Relaxed structures from a DFT study of Sb on Mg's site in MgZn3Se4 (P-43m)

They can include metastable forms and reference structures, such as a clean host or a free molecule. Learned potentials proposed many of the starting structures, and made any amorphous part.

A periodic cell (Mg11SbSe48Zn36, atomic moments summing to 0.5 μB), relaxed in r2SCAN:
96
Lattice="5.7376 11.4751 5.7376 5.7376 5.7376 -11.4751 -5.7376 11.4751 -5.7376" pbc="T T T"
Zn 0.052 14.239 -14.293
Se 1.488 15.729 -12.949
Zn 2.885 14.322 -11.482
Mg 0.019 17.205 -11.483
Zn 2.88 20.091 -11.47
Mg -0.006 11.466 -11.437
Sb 5.301 6.183 -11.019
Se 4.287 9.999 -10.015
Se 1.491 12.937 -10.01
Se -1.448 15.736 -10.022
Se 4.275 15.729 -10.014
Se 1.484 18.675 -10.017
Se 4.276 21.491 -10.011
Zn 5.762 8.648 -8.566
Zn 2.883 11.462 -8.614
Zn 0.024 14.339 -8.623
Zn 5.735 14.324 -8.619
Zn 2.881 17.202 -8.618
Zn 0.012 20.069 -8.619
Zn 5.727 20.082 -8.614
Zn 2.865 22.933 -8.607
Se 4.288 7.193 -7.219
Se 1.487 9.995 -7.216
Se 7.227 10.05 -7.17
Se -1.431 12.928 -7.236
Se 4.272 12.935 -7.212
Se 1.485 15.741 -7.215
Se 7.21 15.725 -7.218
Se 4.28 18.668 -7.213
Se 1.471 21.464 -7.209
Se 7.167 21.517 -7.221
Se 4.265 24.373 -7.174
Zn 2.883 8.593 -5.752
Zn 8.557 14.245 -5.778
Zn -2.75 14.403 -5.806
Zn 8.569 20.127 -5.756
Mg -0.016 5.778 -5.744
Mg 0.022 11.466 -5.745
Mg 5.707 11.465 -5.723
Zn 2.876 14.335 -5.746
Mg 0.049 17.242 -5.749
Mg 5.747 17.201 -5.743
Zn 2.886 20.073 -5.744
Zn 2.878 25.812 -5.747
Se 1.487 7.202 -4.279
Se -1.434 9.988 -4.277
Se 4.262 9.985 -4.265
Se 1.48 12.937 -4.274
Se 7.163 12.905 -4.252
Se 4.275 15.737 -4.276
Se -1.405 15.784 -4.275
Se 1.487 18.698 -4.266
Se 7.224 18.671 -4.282
Se 4.273 21.466 -4.262
Se -4.011 13.119 -4.121
Se 9.84 15.492 -4.095
Zn 0.069 2.93 -2.976
Zn 2.895 5.737 -2.895
Zn 0.017 8.586 -2.875
Zn 2.863 11.459 -2.87
Zn 0.022 14.343 -2.872
Zn 5.721 14.331 -2.857
Zn -2.849 17.209 -2.881
Zn 2.881 17.22 -2.881
Zn 5.749 20.072 -2.88
Zn -2.769 11.427 -2.821
Zn 8.562 17.191 -2.823
Zn 0.054 20.123 -2.835
Zn 2.848 22.9 -2.835
Se 1.496 4.275 -1.488
Se -1.452 7.191 -1.475
Se 4.287 7.195 -1.483
Se 1.475 9.988 -1.47
Se 4.26 12.923 -1.466
Se 1.48 15.751 -1.478
Se -1.446 18.673 -1.488
Se 4.269 18.698 -1.484
Se -1.426 12.954 -1.437
Se 7.159 15.73 -1.425
Se 1.428 21.535 -1.414
Mg 0.017 5.73 -0.008
Zn 2.88 8.583 -0.015
Mg 0.011 11.451 -0.001
Mg 5.745 11.466 -0.004
Zn 2.867 14.339 -0.016
Mg 0.012 17.214 -0.005
Zn 2.85 20.123 -0.04
Se 4.28 9.981 1.45
Se 1.443 12.95 1.44
Se 4.263 15.773 1.428
Se 1.478 7.195 1.461
Se 7.237 12.924 1.453
Se 1.499 18.671 1.451
Zn 2.832 11.429 2.79
Zn 2.877 17.205 2.863
Se 4.134 13.113 4.035

A periodic cell (Mg11SbSe48Zn36, charge +2, atomic moments summing to 0.7 μB), relaxed in r2SCAN:
96
Lattice="5.7376 11.4751 5.7376 5.7376 5.7376 -11.4751 -5.7376 11.4751 -5.7376" pbc="T T T"
Zn 0.078 14.274 -14.268
Se 1.471 15.747 -12.92
Mg -0.001 11.476 -11.473
Zn -2.845 14.362 -11.474
Zn 2.861 20.072 -11.458
Zn 2.796 8.684 -11.395
Zn 2.881 14.339 -11.449
Mg -0.001 17.215 -11.447
Se 4.271 10.033 -10.006
Se 1.467 12.941 -10.01
Se -1.469 15.745 -9.994
Se 4.27 15.752 -10.005
Se 1.466 18.683 -9.999
Se 4.269 21.476 -10.009
Zn -2.79 11.555 -8.677
Zn 0.001 8.625 -8.581
Zn 2.863 11.499 -8.591
Zn 5.716 14.338 -8.615
Zn 0.03 14.363 -8.616
Zn 2.863 17.21 -8.61
Zn 5.719 20.075 -8.605
Zn 2.866 22.935 -8.618
Zn 2.798 5.817 -8.528
Zn 5.663 8.685 -8.529
Se 4.268 7.213 -7.181
Se 1.482 10.008 -7.206
Se 7.216 10.011 -7.199
Se 4.273 12.946 -7.202
Se -1.442 12.95 -7.209
Se 1.475 15.749 -7.202
Se 7.185 15.749 -7.205
Se 4.262 18.683 -7.208
Se 1.469 21.486 -7.216
Se 7.201 21.482 -7.214
Se 4.261 24.415 -7.21
Zn 8.536 14.283 -5.806
Zn -2.79 14.423 -5.814
Zn 2.863 20.086 -5.761
Mg 0.001 5.738 -5.739
Zn -2.794 8.537 -5.659
Zn 2.861 8.625 -5.708
Mg 0.029 11.478 -5.74
Mg 5.732 11.478 -5.732
Zn 2.868 14.343 -5.743
Mg 0.005 17.216 -5.744
Mg 5.709 17.215 -5.736
Se 1.466 7.203 -4.272
Se -1.443 10.008 -4.268
Se 4.274 10.012 -4.263
Se 1.477 12.946 -4.273
Se 7.205 12.95 -4.262
Se -1.461 15.749 -4.26
Se 4.259 15.748 -4.269
Se 1.476 18.688 -4.27
Se 7.182 18.686 -4.264
Se 4.267 21.473 -4.272
Se -4.192 13.022 -4.194
Se 9.942 15.681 -4.194
Zn 0.078 2.945 -2.939
Zn 2.883 5.761 -2.877
Zn 0.025 8.6 -2.858
Zn 5.732 8.605 -2.87
Zn 2.866 11.473 -2.875
Zn 0.017 14.334 -2.877
Zn 5.714 14.348 -2.874
Zn 2.857 17.198 -2.872
Zn -0.069 20.021 -2.94
Zn -2.844 5.736 -2.844
Zn -2.788 11.401 -2.791
Se 1.469 4.296 -1.467
Se -1.467 7.223 -1.467
Se 4.273 7.209 -1.466
Se 1.471 10.014 -1.469
Se 4.267 12.945 -1.476
Se -1.463 12.956 -1.464
Se 1.466 15.738 -1.469
Se 7.203 15.736 -1.471
Se -1.47 18.667 -1.471
Se 4.265 18.678 -1.476
Se 1.544 21.418 -1.534
Sb 0.001 0.015 0.001
Mg 0.002 5.772 0.002
Zn 2.86 8.601 -0.022
Mg 0.001 11.47 0
Mg 5.738 11.478 -0.028
Zn 2.87 14.337 -0.018
Mg -0.001 17.192 -0.001
Se 4.27 10.012 1.447
Se 7.21 12.949 1.446
Se 1.471 7.224 1.47
Se 1.465 12.955 1.465
Se 4.261 15.744 1.464
Se 1.474 18.658 1.474
Zn 2.85 5.738 2.849
Zn 2.794 11.402 2.795
Se 4.192 13.025 4.194

A periodic cell (Mg5SbSe24Zn18, charge -1), relaxed in r2SCAN:
48
Lattice="-5.7376 -5.7376 5.7376 -5.7376 5.7376 5.7376 -5.7376 0 -11.4751" pbc="T T T"
Se -9.997 -1.398 -7.214
Se -7.193 1.43 -7.221
Zn -8.663 -2.907 -5.816
Mg -5.726 -0.012 -5.764
Mg -11.467 0.02 -5.735
Zn -8.584 2.778 -5.703
Se -7.184 -1.458 -4.293
Se -10.006 1.452 -4.232
Se -9.811 -4.051 -3.985
Zn -5.763 -2.865 -2.873
Zn -8.586 -0.029 -2.88
Zn -2.953 -0.042 -2.913
Zn -11.533 2.884 -2.891
Zn -5.74 2.858 -2.875
Zn -11.535 -2.799 -2.799
Zn -14.397 0.066 -2.805
Se -4.275 -1.499 -1.477
Se -7.208 1.469 -1.477
Se -10 4.237 -1.459
Se -7.19 -4.252 -1.415
Se -9.999 -1.424 -1.419
Se -12.896 1.459 -1.444
Zn -8.583 -2.82 0.028
Mg -11.473 0.009 0.046
Mg -5.732 -0.006 -0.043
Zn -8.609 2.855 0.003
Se -10.036 -4.251 1.417
Se -4.264 1.423 1.433
Se -12.961 -1.475 1.481
Se -7.167 -1.435 1.463
Se -10.005 1.474 1.49
Se -7.214 4.25 1.481
Zn -2.814 -0.068 2.802
Zn -5.779 2.755 2.833
Zn -5.646 -2.909 2.919
Zn -8.599 -0.022 2.859
Zn -14.312 -0.032 2.954
Se -7.493 -4.045 4.048
Se -4.121 4.015 4.103
Se -10.062 -1.432 4.258
Se -7.234 1.443 4.275
Sb -5.246 -5.174 5.233
Zn -8.675 -2.803 5.789
Mg -11.494 0.003 5.765
Zn -8.577 2.88 5.785
Se -7.203 -1.437 7.201
Se -10.005 1.46 7.168
Se -7.196 4.225 7.195

A periodic cell (Mg5SbSe24Zn18, charge +3), relaxed in HSE06:
48
Lattice="-5.7376 -5.7376 5.7376 -5.7376 5.7376 5.7376 -5.7376 0 -11.4751" pbc="T T T"
Se -7.219 1.49 -7.165
Zn -8.508 -2.787 -5.841
Mg -5.747 0.008 -5.682
Zn -8.534 2.818 -5.587
Se -10.005 -4.266 -4.277
Se -12.957 -1.454 -4.252
Se -7.225 -1.49 -4.262
Se -10.008 1.433 -4.273
Zn -2.967 -0.13 -2.96
Zn -8.591 -0.015 -2.851
Zn -11.564 -2.788 -2.773
Zn -11.325 2.822 -2.805
Zn -5.734 2.837 -2.841
Se -7.218 -4.267 -1.502
Se -9.985 -1.501 -1.48
Se -4.329 -1.454 -1.468
Se -15.743 -1.441 -1.462
Se -12.897 1.49 -1.49
Se -7.219 1.465 -1.47
Se -10.017 4.297 -1.426
Zn -8.606 -2.91 -0.004
Mg -11.417 0.001 -0.016
Mg -5.796 0 0.012
Zn -8.604 2.846 -0.003
Se -7.193 4.296 1.422
Se -9.993 -4.268 1.495
Se -12.883 -1.456 1.462
Se -7.227 -1.503 1.475
Se -1.464 -1.44 1.454
Se -9.991 1.465 1.464
Se -4.312 1.488 1.483
Zn -5.644 -2.787 2.765
Zn -8.619 -0.014 2.845
Zn -11.476 2.837 2.834
Zn -5.88 2.823 2.8
Zn -2.937 0.132 2.937
Zn -14.243 -0.131 2.955
Se -4.253 -1.452 4.245
Se -7.205 -4.265 4.27
Se -9.987 -1.487 4.257
Se -7.201 1.433 4.265
Zn -8.676 2.819 5.577
Sb -5.735 -5.717 5.734
Mg -11.466 0.009 5.678
Mg -5.737 -0.007 5.735
Zn -8.703 -2.787 5.833
Se -9.989 1.492 7.157
Zn -8.533 0.134 8.53

A periodic cell (Mg5SbSe24Zn18, charge +2, net moment 1 μB), relaxed in HSE06:
48
Lattice="-5.7376 -5.7376 5.7376 -5.7376 5.7376 5.7376 -5.7376 0 -11.4751" pbc="T T T"
Se -7.203 1.472 -7.188
Zn -8.529 -2.804 -5.801
Mg -5.734 0.004 -5.709
Zn -8.544 2.826 -5.645
Se -7.205 -1.469 -4.264
Se -10.007 1.449 -4.274
Se -9.944 -4.209 -4.214
Zn -2.941 -0.077 -2.942
Zn -8.595 -0.005 -2.86
Zn -5.737 2.852 -2.855
Zn -11.528 -2.807 -2.799
Zn -11.377 2.824 -2.815
Se -7.205 -4.259 -1.478
Se -15.677 -1.526 -1.533
Se -9.995 -1.471 -1.469
Se -4.301 -1.458 -1.471
Se -12.916 1.471 -1.472
Se -7.213 1.47 -1.473
Se -10.009 4.285 -1.443
Zn -8.605 -2.881 -0.004
Mg -11.439 0.003 0.005
Mg -5.773 0.002 -0.01
Zn -8.604 2.852 -0.003
Se -7.201 4.284 1.439
Se -10.005 -4.259 1.471
Se -12.91 -1.459 1.465
Se -7.216 -1.473 1.464
Se -1.531 -1.523 1.525
Se -9.997 1.47 1.467
Se -4.293 1.47 1.464
Zn -5.681 -2.806 2.792
Zn -5.83 2.823 2.808
Zn -11.472 2.851 2.848
Zn -14.269 -0.077 2.935
Zn -8.615 -0.005 2.853
Zn -2.926 0.081 2.922
Se -7.267 -4.209 4.208
Se -10.006 -1.467 4.259
Se -4.269 -1.462 4.265
Se -7.202 1.449 4.268
Zn -8.664 2.826 5.637
Sb -5.736 -5.733 5.734
Mg -11.477 0.005 5.706
Mg -5.737 0.003 5.735
Zn -8.681 -2.804 5.793
Se -7.204 -1.464 7.204
Se -10.005 1.473 7.182
Zn -8.545 0.08 8.546

A periodic cell (Mg5SbSe24Zn18, charge +1), relaxed in HSE06:
48
Lattice="-5.7376 -5.7376 5.7376 -5.7376 5.7376 5.7376 -5.7376 0 -11.4751" pbc="T T T"
Zn -8.646 0.04 -8.563
Se -9.891 4.157 -7.307
Se -10.011 -1.46 -7.187
Se -7.179 1.46 -7.208
Zn -8.532 -2.802 -5.76
Sb -11.466 -5.72 -5.731
Mg -11.465 0.019 -5.734
Mg -5.714 0.009 -5.733
Zn -8.538 2.826 -5.687
Se -12.918 -1.461 -4.279
Se -7.173 -1.438 -4.258
Se -9.992 1.464 -4.267
Se -13.04 4.155 -4.158
Se -9.872 -4.145 -4.144
Zn -14.283 0.039 -2.904
Zn -8.587 0.006 -2.858
Zn -2.926 -0.026 -2.926
Zn -11.485 -2.804 -2.807
Zn -11.41 2.824 -2.813
Se -4.272 -1.455 -1.464
Se -7.199 1.485 -1.469
Se -9.991 4.278 -1.452
Se -7.181 -4.242 -1.443
Se -9.993 -1.432 -1.446
Se -12.923 1.461 -1.444
Zn -8.596 -2.849 0.004
Mg -11.45 0.013 0.034
Mg -5.744 0.015 -0.02
Zn -8.597 2.862 0.006
Se -10.013 -4.241 1.451
Se -12.923 -1.458 1.476
Se -7.2 -1.434 1.457
Se -9.995 1.484 1.481
Se -4.268 1.463 1.454
Se -7.204 4.279 1.465
Zn -5.706 -2.806 2.817
Zn -5.782 2.828 2.823
Zn -11.466 -2.866 2.881
Zn -14.27 -0.029 2.936
Zn -8.604 0.006 2.868
Zn -11.464 2.871 2.869
Se -7.322 -4.144 4.155
Se -10.021 -1.435 4.27
Se -7.199 1.466 4.276
Mg -11.481 0.01 5.745
Zn -8.655 2.828 5.694
Zn -8.659 -2.801 5.768
Se -10.012 1.46 7.217

A periodic cell (Mg5SbSe24Zn18, net moment 1 μB), relaxed in HSE06:
48
Lattice="-5.7376 -5.7376 5.7376 -5.7376 5.7376 5.7376 -5.7376 0 -11.4751" pbc="T T T"
Se -10.015 -1.471 -7.183
Se -7.186 1.467 -7.239
Se -10.065 4.318 -7.141
Zn -8.49 -2.817 -5.801
Mg -5.707 0.02 -5.791
Zn -8.62 2.893 -5.809
Mg -11.479 0.002 -5.724
Sb -11.889 -5.296 -5.313
Se -12.929 -1.475 -4.275
Se -7.127 -1.435 -4.288
Se -9.952 1.441 -4.307
Se -9.743 -4.104 -4.115
Se -13.07 4.018 -4.122
Zn -2.895 -0.053 -2.978
Zn -8.562 -0.008 -2.89
Zn -11.442 -2.826 -2.845
Zn -14.365 -0.07 -2.822
Zn -11.385 2.757 -2.839
Se -7.148 -4.256 -1.454
Se -4.235 -1.467 -1.477
Se -9.976 -1.418 -1.452
Se -12.91 1.412 -1.461
Se -7.169 1.472 -1.498
Se -9.977 4.255 -1.482
Zn -8.571 -2.847 -0.027
Mg -11.451 -0.003 0.039
Mg -5.697 0.03 -0.038
Zn -8.574 2.847 -0.019
Se -9.996 -4.257 1.401
Se -12.918 -1.504 1.442
Se -7.167 -1.427 1.41
Se -4.233 1.466 1.444
Se -7.172 4.232 1.447
Se -9.977 1.474 1.462
Zn -11.44 -2.876 2.841
Zn -5.656 -2.816 2.765
Zn -8.576 -0.006 2.845
Zn -14.232 -0.058 2.908
Zn -2.878 -0.011 2.877
Zn -11.439 2.872 2.857
Zn -5.656 2.892 2.887
Se -7.341 -4.105 4.011
Se -10.016 -1.433 4.241
Se -7.157 1.447 4.229
Zn -8.615 -2.829 5.71
Mg -11.472 -0.011 5.744
Zn -8.621 2.766 5.667
Se -9.987 1.411 7.2

A periodic cell (Mg5SbSe24Zn18, charge -1), relaxed in HSE06:
48
Lattice="-5.7376 -5.7376 5.7376 -5.7376 5.7376 5.7376 -5.7376 0 -11.4751" pbc="T T T"
Zn -8.557 0.045 -8.569
Se -9.867 4.082 -7.339
Se -9.959 -1.392 -7.163
Se -7.136 1.5 -7.211
Mg -11.47 0.036 -5.733
Mg -5.653 0.102 -5.703
Zn -8.521 2.852 -5.685
Zn -8.607 -2.829 -5.641
Se -7.147 -1.39 -4.283
Se -9.989 1.483 -4.262
Se -9.968 -4.198 -4.227
Se -12.896 -1.399 -4.226
Se -13.076 4.081 -4.131
Zn -5.784 -2.883 -2.898
Zn -11.372 -2.825 -2.859
Zn -8.567 0.019 -2.867
Zn -14.298 0.037 -2.824
Zn -11.42 2.849 -2.799
Zn -2.292 -0.636 -2.296
Se -7.175 1.529 -1.527
Se -9.998 4.314 -1.458
Se -7.231 -4.202 -1.425
Se -4.337 -1.575 -1.415
Se -9.988 -1.372 -1.437
Se -12.945 1.504 -1.404
Mg -5.715 0.068 -0.087
Zn -8.635 2.841 -0.05
Mg -11.492 0.017 0.029
Zn -8.67 -2.832 0.063
Se -7.185 -1.34 1.396
Se -4.168 1.426 1.379
Se -7.155 4.159 1.389
Se -9.938 -4.272 1.513
Se -12.953 -1.413 1.501
Se -10.017 1.484 1.465
Zn -11.395 -2.843 2.784
Zn -5.684 2.752 2.766
Zn -5.708 -2.682 2.862
Zn -8.602 0.013 2.871
Zn -14.362 0.1 2.878
Se -7.472 -3.86 3.992
Se -10.079 -1.348 4.282
Se -7.201 1.48 4.273
Sb -6.203 5.462 5.266
Zn -8.612 -2.69 5.759
Mg -11.546 0.065 5.767
Zn -8.708 2.751 5.792
Se -10.088 1.424 7.316

A periodic cell (Mg5SbSe24Zn18, charge -2, net moment 1 μB), relaxed in HSE06:
48
Lattice="-5.7376 -5.7376 5.7376 -5.7376 5.7376 5.7376 -5.7376 0 -11.4751" pbc="T T T"
Zn -8.418 -0.052 -8.664
Se -9.878 -1.369 -7.156
Se -7.101 1.434 -7.207
Se -9.985 4.132 -7.12
Mg -11.463 -0.005 -5.725
Mg -5.639 0.032 -5.699
Zn -8.544 2.792 -5.735
Zn -8.625 -2.911 -5.635
Se -7.147 -1.463 -4.278
Se -9.99 -4.316 -4.242
Se -9.969 1.42 -4.241
Se -12.854 4.134 -4.248
Se -12.893 -1.378 -4.146
Zn -11.368 -2.902 -2.873
Zn -8.557 -0.039 -2.871
Zn -11.467 2.788 -2.82
Zn -14.402 -0.061 -2.692
Zn -2.382 -0.666 -2.385
Se -7.152 1.489 -1.562
Se -7.279 -4.239 -1.413
Se -4.347 -1.68 -1.381
Se -9.995 -1.422 -1.443
Se -12.957 1.447 -1.382
Se -9.997 4.229 -1.447
Mg -5.612 0.114 -0.132
Zn -8.603 2.777 -0.06
Mg -11.495 -0.026 0.033
Zn -8.658 -2.829 0.083
Se -7.164 -1.245 1.297
Se -4.104 1.441 1.406
Se -7.119 4.06 1.385
Se -9.932 -4.31 1.524
Se -12.952 -1.474 1.487
Se -10.02 1.451 1.459
Zn -11.379 -2.835 2.799
Zn -5.642 -2.558 2.827
Zn -14.371 0.015 2.886
Zn -8.594 0 2.879
Zn -11.534 2.791 2.868
Zn -5.584 2.762 2.866
Se -7.666 -3.36 3.792
Se -10.175 -1.253 4.304
Se -7.187 1.453 4.284
Sb -6.485 -5.361 5.001
Zn -8.641 -2.569 5.82
Mg -11.596 0.116 5.862
Zn -8.599 2.761 5.888
Se -10.061 1.443 7.369

A periodic cell (Mg5SbSe24Zn18, charge -3), relaxed in HSE06:
48
Lattice="-5.7376 -5.7376 5.7376 -5.7376 5.7376 5.7376 -5.7376 0 -11.4751" pbc="T T T"
Zn -8.286 0.012 -8.699
Se -9.543 -1.368 -7.155
Se -7.031 1.466 -7.162
Se -10.141 4.268 -6.974
Zn -8.689 2.743 -5.811
Mg -5.6 -0.019 -5.681
Zn -8.498 -2.957 -5.607
Se -10.086 1.253 -4.388
Se -12.801 4.226 -4.401
Se -10.012 -4.34 -4.327
Se -7.076 -1.485 -4.201
Se -13.003 -1.491 -4.036
Zn -11.472 2.76 -2.987
Zn -11.341 -2.905 -2.9
Zn -8.595 -0.014 -2.917
Zn -14.427 -0.122 -2.602
Zn -2.771 -0.004 -2.602
Se -7.201 1.511 -1.568
Se -9.959 -1.464 -1.466
Se -10.01 4.174 -1.485
Se -4.271 -1.647 -1.409
Se -12.89 1.425 -1.432
Mg -5.552 0.165 -0.199
Zn -8.545 -2.853 -0.001
Mg -11.468 -0.066 0.009
Zn -8.604 2.792 0.026
Se -7.143 -1.231 1.101
Se -12.995 -1.523 1.407
Se -9.994 1.356 1.498
Se -9.893 -4.258 1.553
Se -7.27 4.179 1.551
Se -4.424 1.343 1.744
Zn -5.231 -2.483 2.619
Zn -11.459 -2.792 2.834
Zn -14.404 -0.026 2.816
Zn -8.565 -0.23 2.92
Zn -11.45 2.744 2.926
Zn -5.783 2.877 3.084
Se -7.084 -2.399 4.012
Se -7.251 1.337 4.342
Se -12.981 1.384 4.287
Se -10.16 -1.486 4.405
Sb -6.972 -4.823 5.008
Mg -5.885 -0.478 5.534
Mg -11.592 -0.036 5.85
Zn -8.557 2.755 5.855
Zn -8.618 -3.12 6.113
Se -9.994 1.346 7.289

A periodic cell (Mg5SbSe24Zn18, charge +3), relaxed in DD-RSH-CAM:
48
Lattice="-5.7376 -5.7376 5.7376 -5.7376 5.7376 5.7376 -5.7376 0 -11.4751" pbc="T T T"
Se -7.211 1.48 -7.161
Zn -8.507 -2.789 -5.839
Mg -5.747 0.009 -5.68
Zn -8.534 2.816 -5.59
Se -10.013 -4.277 -4.285
Se -12.949 -1.454 -4.261
Se -7.218 -1.481 -4.267
Se -10.017 1.426 -4.282
Zn -2.967 -0.127 -2.96
Zn -8.591 -0.011 -2.851
Zn -11.563 -2.79 -2.772
Zn -11.327 2.82 -2.804
Zn -5.735 2.841 -2.843
Se -7.21 -4.271 -1.495
Se -9.99 -1.493 -1.474
Se -15.752 -1.434 -1.454
Se -4.334 -1.445 -1.457
Se -12.892 1.478 -1.482
Se -7.213 1.462 -1.463
Se -10.027 4.308 -1.42
Zn -8.606 -2.909 -0.004
Mg -11.414 0.002 -0.015
Mg -5.799 0.001 0.011
Zn -8.604 2.852 -0.003
Se -1.454 -1.434 1.445
Se -7.183 4.307 1.417
Se -10.001 -4.272 1.488
Se -7.222 -1.495 1.469
Se -12.878 -1.446 1.451
Se -9.997 1.463 1.457
Se -4.316 1.477 1.474
Zn -5.645 -2.789 2.764
Zn -8.619 -0.01 2.845
Zn -11.474 2.841 2.837
Zn -5.878 2.821 2.799
Zn -2.938 0.129 2.938
Zn -14.243 -0.129 2.954
Se -7.197 -4.276 4.278
Se -9.994 -1.478 4.261
Se -4.262 -1.452 4.255
Se -7.191 1.427 4.274
Zn -8.676 2.817 5.579
Sb -5.735 -5.72 5.734
Mg -11.465 0.011 5.676
Mg -5.737 -0.011 5.735
Zn -8.704 -2.789 5.831
Se -9.997 1.481 7.153
Zn -8.531 0.131 8.528

A periodic cell (Mg5SbSe24Zn18, charge +2, net moment 1 μB), relaxed in DD-RSH-CAM:
48
Lattice="-5.7376 -5.7376 5.7376 -5.7376 5.7376 5.7376 -5.7376 0 -11.4751" pbc="T T T"
Se -7.195 1.462 -7.184
Zn -8.527 -2.803 -5.8
Mg -5.734 0.004 -5.708
Zn -8.542 2.823 -5.647
Se -7.198 -1.461 -4.269
Se -10.015 1.443 -4.282
Se -9.952 -4.218 -4.222
Zn -2.942 -0.075 -2.943
Zn -8.595 -0.002 -2.86
Zn -5.737 2.854 -2.856
Zn -11.528 -2.806 -2.797
Zn -11.379 2.821 -2.813
Se -7.198 -4.264 -1.47
Se -15.683 -1.521 -1.527
Se -10.001 -1.463 -1.462
Se -4.306 -1.45 -1.462
Se -12.911 1.46 -1.463
Se -7.207 1.466 -1.467
Se -10.017 4.293 -1.438
Zn -8.605 -2.88 -0.004
Mg -11.437 0.003 0.006
Mg -5.775 0.002 -0.011
Zn -8.604 2.855 -0.003
Se -7.192 4.293 1.433
Se -10.012 -4.263 1.464
Se -12.905 -1.451 1.456
Se -7.211 -1.465 1.457
Se -1.525 -1.518 1.519
Se -10.003 1.466 1.46
Se -4.298 1.459 1.455
Zn -5.681 -2.806 2.79
Zn -5.828 2.821 2.806
Zn -11.471 2.853 2.85
Zn -14.269 -0.075 2.936
Zn -8.615 -0.002 2.854
Zn -2.929 0.08 2.924
Se -7.259 -4.217 4.216
Se -10.014 -1.458 4.264
Se -4.277 -1.459 4.274
Se -7.194 1.443 4.276
Zn -8.666 2.823 5.639
Mg -11.477 0.006 5.705
Mg -5.737 0.001 5.735
Zn -8.684 -2.803 5.792
Se -7.195 -1.461 7.195
Se -10.013 1.463 7.177
Zn -8.542 0.079 8.543
Sb -11.474 0.001 11.471

A periodic cell (Mg5SbSe24Zn18, charge +1), relaxed in DD-RSH-CAM:
48
Lattice="-5.7376 -5.7376 5.7376 -5.7376 5.7376 5.7376 -5.7376 0 -11.4751" pbc="T T T"
Zn -8.649 0.041 -8.562
Se -9.898 4.162 -7.3
Se -10.019 -1.455 -7.178
Se -7.171 1.45 -7.203
Zn -8.531 -2.8 -5.759
Sb -11.466 -5.722 -5.732
Mg -11.465 0.018 -5.733
Mg -5.713 0.009 -5.734
Zn -8.536 2.823 -5.688
Se -12.91 -1.456 -4.289
Se -7.165 -1.429 -4.264
Se -10.001 1.458 -4.276
Se -9.881 -4.154 -4.153
Se -13.033 4.161 -4.165
Zn -14.28 0.039 -2.905
Zn -8.588 0.009 -2.859
Zn -2.927 -0.024 -2.928
Zn -11.485 -2.802 -2.806
Zn -11.411 2.822 -2.81
Se -4.276 -1.447 -1.455
Se -7.192 1.479 -1.464
Se -7.174 -4.248 -1.434
Se -9.999 -1.424 -1.438
Se -12.918 1.452 -1.434
Se -9.999 4.284 -1.446
Zn -8.596 -2.847 0.005
Mg -11.45 0.013 0.036
Mg -5.745 0.015 -0.022
Zn -8.597 2.862 0.006
Se -10.021 -4.246 1.443
Se -4.274 1.452 1.444
Se -12.918 -1.451 1.468
Se -7.193 -1.424 1.45
Se -10.002 1.479 1.475
Se -7.196 4.286 1.459
Zn -5.706 -2.803 2.816
Zn -5.78 2.824 2.819
Zn -11.466 -2.864 2.88
Zn -14.269 -0.027 2.938
Zn -8.604 0.009 2.869
Zn -11.464 2.873 2.87
Se -7.313 -4.153 4.163
Se -10.029 -1.426 4.276
Se -7.19 1.458 4.284
Mg -11.482 0.01 5.746
Zn -8.656 2.823 5.695
Zn -8.662 -2.8 5.768
Se -10.02 1.449 7.213

A periodic cell (Mg5SbSe24Zn18, net moment 1 μB), relaxed in DD-RSH-CAM:
48
Lattice="-5.7376 -5.7376 5.7376 -5.7376 5.7376 5.7376 -5.7376 0 -11.4751" pbc="T T T"
Se -10.023 -1.464 -7.174
Se -7.182 1.462 -7.235
Se -10.08 4.333 -7.126
Zn -8.486 -2.815 -5.805
Mg -5.708 0.022 -5.792
Zn -8.622 2.895 -5.81
Mg -11.481 0.002 -5.722
Sb -11.9 -5.288 -5.301
Se -12.924 -1.469 -4.279
Se -7.117 -1.429 -4.295
Se -9.956 1.432 -4.316
Se -9.745 -4.109 -4.122
Se -13.066 4.017 -4.125
Zn -2.895 -0.055 -2.98
Zn -8.562 -0.009 -2.891
Zn -11.442 -2.825 -2.844
Zn -14.366 -0.069 -2.819
Zn -11.382 2.753 -2.838
Se -4.24 -1.46 -1.468
Se -12.902 1.402 -1.455
Se -7.163 1.465 -1.494
Se -9.985 4.263 -1.476
Se -7.141 -4.263 -1.447
Se -9.984 -1.411 -1.445
Zn -8.571 -2.847 -0.028
Mg -11.451 -0.004 0.041
Mg -5.697 0.032 -0.038
Zn -8.576 2.845 -0.02
Se -10.001 -4.264 1.393
Se -12.911 -1.5 1.435
Se -7.159 -1.42 1.401
Se -4.239 1.461 1.438
Se -7.166 4.234 1.44
Se -9.983 1.467 1.458
Zn -11.438 -2.878 2.841
Zn -5.652 -2.814 2.762
Zn -8.574 -0.007 2.844
Zn -14.229 -0.059 2.909
Zn -2.88 -0.011 2.878
Zn -11.439 2.872 2.859
Zn -5.655 2.894 2.889
Se -7.333 -4.11 4.012
Se -10.023 -1.426 4.248
Se -7.148 1.438 4.233
Zn -8.616 -2.829 5.709
Mg -11.473 -0.012 5.745
Zn -8.621 2.762 5.664
Se -9.992 1.401 7.193
